Li2GeMoO6 in R-3, at 6 GPa by rSCAN → orientationally averaged effective hole mass (harmonic average) 1.872 m_0
Ga5AlN6 in P3m1 by DFT-PBEsol → orientationally averaged effective hole mass (harmonic average) 0.525 m_0
ordered In0.2Ga0.4Al0.4N in R3m, -2.4% biaxial strain in the (11-20) plane by DFT-r2SCAN → orientationally averaged effective hole mass (harmonic average) 0.718 m_0, strain energy E_s 17.60 meV per atom, ⟨σ_∥⟩ (tension positive) -9.921 GPa
Sc5AlN6 in P-6m2 by DFT-PBEsol → orientationally averaged effective hole mass (harmonic average) 0.360 m_0, Hill shear modulus 73.28 GPa, isotropic Young's modulus in the Voigt–Reuss–Hill (VRH) scheme 192.8 GPa, Poisson's ratio from the Hill-averaged bulk and shear moduli 0.316
Li2H2SbCl in Pm by DFT-PBE → orientationally averaged effective hole mass (harmonic average) 0.466 m_0
Cs2CuScCl6 in P-3m1 by DFT-PBEsol (remark: doubtful) → orientationally averaged effective hole mass (harmonic average) 6.121 m_0
Ca4PSbO in I4mm, +1.6% biaxial strain in the (001) plane, other dimensions held by DFT-PBE → orientationally averaged effective hole mass (harmonic average) 0.337 m_0, strain energy E_s 4.699 meV per atom, ⟨σ_∥⟩ (tension positive) 1.978 GPa
ordered SnS1.25Se0.75 in Cm, -0.8% biaxial strain in the (001) plane by DFT-PBEsol (remark: doubtful) → orientationally averaged effective hole mass (harmonic average) 0.750 m_0
ZrGeTe4 in Cmc2_1 by rev-vdW-DF2 → orientationally averaged effective hole mass (harmonic average) 0.382 m_0
ordered Ge0.125Si0.875 in R3m, -1.5% uniaxial strain along [0001] by DFT-PBEsol → orientationally averaged effective hole mass (harmonic average) 0.212 m_0, strain energy E_s 2.522 meV per atom, uniaxial tensile stress (negative in compression) -2.617 GPa
SnCSi2O8 in C2, +3% biaxial strain in the (010) plane, other dimensions held by PBE+D3(BJ) (remark: doubtful) → orientationally averaged effective hole mass (harmonic average) 3.499 m_0
Sc3InAl2N6 in C2, -2% uniaxial strain along [001] by DFT-PBEsol → orientationally averaged effective hole mass (harmonic average) 0.519 m_0, strain energy E_s 5.286 meV per atom, uniaxial tensile stress (negative in compression) -7.982 GPa
NaOH in Pbcm, +1.5% biaxial strain in the (010) plane by DFT-PBE (remark: doubtful) → orientationally averaged effective hole mass (harmonic average) 1.408 m_0
HfTi2SiO8 in Pm, -1.5% uniaxial strain along [010] by DFT-r2SCAN → orientationally averaged effective hole mass (harmonic average) 1.935 m_0, strain energy E_s 2.934 meV per atom, uniaxial tensile stress (negative in compression) -6.176 GPa
alpha-quartz SiO2, +3% uniaxial strain along [0001], other dimensions held by DFT-PBE (remark: doubtful) → orientationally averaged effective hole mass (harmonic average) 3.442 m_0
Ge2SiC3 in P3m1 by DFT-PBEsol → orientationally averaged effective hole mass (harmonic average) 0.415 m_0
Sr2TiSnO6 in Amm2, on the lattice of Ba2TiSnO6 by LDA+U (remark: doubtful) → orientationally averaged effective hole mass (harmonic average) 1.140 m_0
Ti3SiO8 in C2/m by mBJ → orientationally averaged effective hole mass (harmonic average) 2.311 m_0
NaLaS2 in R-3m by revPBE → orientationally averaged effective hole mass (harmonic average) 1.532 m_0
Pb3SnZr2O9 in Cmmm by DFT-r2SCAN (remark: doubtful) → orientationally averaged effective hole mass (harmonic average) 1.588 m_0
PbSb2O6-type SrSb2O6, -1% uniaxial strain along [0001] by PBE+D3(BJ) (remark: doubtful) → orientationally averaged effective hole mass (harmonic average) 3.764 m_0
ordered Ge0.5Si0.5O2 in C2 by DFT-PBEsol (remark: doubtful) → orientationally averaged effective hole mass (harmonic average) 3.190 m_0
pyrargyrite (Ag3SbS3) by DFT-PBEsol → orientationally averaged effective hole mass (harmonic average) 0.529 m_0
ordered Hf0.25Zr0.25Ti0.5S2 in Pm by DFT-PBEsol (remark: doubtful) → orientationally averaged effective hole mass (harmonic average) 0.435 m_0
Ga3AlP4 in P3m1, on the lattice of Ga3AlAs4 by PBEsol+D3 → orientationally averaged effective hole mass (harmonic average) 0.214 m_0
Rh2O3 in R-3c by DFT-PBEsol → orientationally averaged effective hole mass (harmonic average) 2.096 m_0
ordered W0.5Mo0.5S2, 2D form, +0.75% uniaxial strain in its plane, at right angles to a shortest lattice vector by DFT-PBEsol → orientationally averaged effective hole mass (harmonic average) 0.481 m_0, strain energy E_s 0.632 meV per atom, 2D uniaxial stress σ (positive in tension) 1.034 N/m
ordered Zr0.25Ti0.75O2 in C222, +1.5% uniaxial strain along [010] by GFN1-xTB (tight binding) (remark: doubtful) → orientationally averaged effective hole mass (harmonic average) 3.770 m_0
Pb3Sn3WO12 in R3 by DFT (LDA) → orientationally averaged effective hole mass (harmonic average) 2.988 m_0
InAl2PAs2 in I-4m2, at 2 GPa by PBE+D3 → orientationally averaged effective hole mass (harmonic average) 0.213 m_0
ordered In0.125Ga0.625Al0.25S in P3m1 by r²SCAN+D3(BJ) → orientationally averaged effective hole mass (harmonic average) 0.674 m_0
ordered Hg0.5Zn0.5Se in P-3m1 by rev-vdW-DF2 (remark: doubtful: the gap is so narrow that the bands may be inverted) → orientationally averaged effective hole mass (harmonic average) 0.134 m_0